At the r2SCAN with HSE06's shift level, GeTeS glass (atomic ratio Ge:Te:S = 47:20:33) (remark: a learned potential made the glass; this method failed a lab check: Tauc gap, between like materials) shows a calculated Tauc gap of 0.815 eV.
At the r2SCAN with HSE06's shift level, Si–Mg–Ba–O–N glass (24.1 at.% Si, 17.5 at.% Mg, 2.2 at.% Ba, 32.6 at.% O and 23.6 at.% N) (remark: a learned potential made the glass) shows a calculated Tauc gap of 4.84 eV and a refractive index at 633 nm of 1.786.
According to r2SCAN with HSE06's shift, GeSbTeSe glass (atomic ratio Ge:Sb:Te:Se = 25:34:7:34) (remark: a learned potential made the glass; this method failed a lab check: Tauc gap, between like materials) has a calculated Tauc gap of 0.608 eV.
At the r2SCAN with HSE06's shift level, amorphous Si82Na12Ca6 oxide (remark: a learned potential made the glass) shows a calculated Tauc gap of 6.84 eV and a refractive index at 633 nm of 1.494.
According to r2SCAN with HSE06's shift, GeSbSe glass (atomic ratio Ge:Sb:Se = 31:36:33) (remark: a learned potential made the glass; this method failed a lab check: Tauc gap, between like materials) has a calculated Tauc gap of 0.291 eV.
At the r2SCAN with HSE06's shift level, Zr–Ti–O glass (31 at.% Zr, 2.3 at.% Ti and 66.7 at.% O) (remark: a learned potential made the glass) shows a calculated Tauc gap of 4.62 eV and a refractive index at 633 nm of 2.226.
According to r2SCAN with HSE06's shift, Si–Ca–O glass (23.4 at.% Si, 14.9 at.% Ca and 61.7 at.% O) (remark: a learned potential made the glass) has a calculated Tauc gap of 6.56 eV and a refractive index at 633 nm of 1.612.
At the r2SCAN with HSE06's shift level, Y–Si–O–N glass (37.5 at.% Y, 3.3 at.% Si, 52.1 at.% O and 7.1 at.% N) (remark: a learned potential made the glass) shows a calculated Tauc gap of 3.93 eV and a refractive index at 633 nm of 2.039.
According to r2SCAN with HSE06's shift, Al–Hf–Sr–O glass (29.5 at.% Al, 5.6 at.% Hf, 4.8 at.% Sr and 60.2 at.% O) (remark: a learned potential made the glass) has a calculated Tauc gap of 5.73 eV and a refractive index at 633 nm of 1.726.
According to r2SCAN with HSE06's shift, Ti–Hf–Te–O glass (22.7 at.% Ti, 6.7 at.% Hf, 4 at.% Te and 66.7 at.% O) (remark: a learned potential made the glass) has a calculated Tauc gap of 3.86 eV and a refractive index at 633 nm of 2.320.
At the r2SCAN with HSE06's shift level, Mg–Al–Si–O glass (15.4 at.% Mg, 12.6 at.% Al, 12.6 at.% Si and 59.4 at.% O) (remark: a learned potential made the glass) shows a calculated Tauc gap of 5.57 eV and a refractive index at 633 nm of 1.608.
At the r2SCAN with HSE06's shift level, amorphous Si12Se46S42 (remark: a learned potential made the glass; this method failed a lab check: Tauc gap, between like materials) shows a calculated Tauc gap of 1.85 eV.